Compound  Case  Method  Remark  Energy of the atom in the second layer relative to the ninth layer [eV]
clean strained Si(001)-(2×1), ε_∥ = −3.0%  neutral N atom on Si's site, in-plane supercell area 2.22 nm²  r2SCAN+rVV10  this method missed its lab check; includes a rearrangement of the surface; the dopant has lost some of that site's bonds  -0.94
bare diamond(001) (2×1) surface  neutral P atom on C's site, in-plane supercell area 1.01 nm²  HSE06-D3(BJ)//r2SCAN+rVV10  r2SCAN+rVV10 missed its lab check; a carrier lies partly on the slab's underside; a structure isn't fully relaxed; its electronic state is in doubt; the reference's carrier lies at the surface, so it depends on that one's depth  -3.28